HSE06+D3 predicts that As2SeS2 (No. 31) (window: 150 450) has a dominant Raman peak position (HSE06, 150–450 cm⁻¹ window) of 264 cm^-1, a Raman scattering efficiency of the strongest peak in the 150–450 cm⁻¹ range (HSE06) of 4083.3 10⁻⁹ per cm and steradian, a total Raman scattering efficiency in the 150–450 cm⁻¹ range (HSE06, LO modes excluded) of 12709.3 10⁻⁹ per cm and steradian, a HSE06 peak area of the strongest Raman mode in the 150–450 cm⁻¹ region, normalized to the area of the entire spectrum of 27 % and a frequency of the highest optical mode at Γ calculated with the HSE06 hybrid functional, neglecting LO–TO splitting of 400 cm^-1.